Computed values

[DFT-PBEsol] Nb4CN3 in P-3m1: E_form = -1.08 eV per atom